Calculated properties

| crystal | system | functional | remark | result |
|---|---|---|---|---|
| hydroxylated wurtzite ZnO(0001) (5.6 bridging OH/nm²) | surface O atom (bonded to H and 2 Zn; accepting an H bond from O; 0.3 Å above the adsorbate-free surface's top heavy atom) beside intact adsorbed SiH2Cl2, 0.92 nm⁻² coverage | r2SCAN ΔSCF on r2SCAN+rVV10 geometries | its lab check passed, but had no case like this; the slab has an unscreened polarization field; at best metastable, as a reacted form is lower; a bond of the surface opens | O 1s XPS shift due to final-state effects, measured from the substrate's own peak 1.10 eV |
| a-Al₂O₃/a-InGaZnO₄ stack | O atom (bonded to 3 Al at 1.75 to 2.02 Å; 2.8 Å from the defect's centre; 3.1 Å into the amorphous Al2O3 from the interface) at an O vacancy (charge 0; 2.0 Å into the amorphous Al2O3 from the interface) in a stack | PBEsol ΔSCF on HSE06 geometries | atoms' shifts narrowly missed their lab check; one small model of the interface; includes a wider rearrangement of the stack | O 1s binding energy shift arising from final-state effects, relative to the average line inside the amorphous Al₂O₃ in the absence of the defect -0.23 eV |